1. CuAl5 (P4/mmm), Ga substituting for Al (site 1 of 3), 1 in 20: DFT-LDA (remark: doubtful: it includes the strain energy of another functional's geometry) ΔE$_{sub}$ 0.0 eV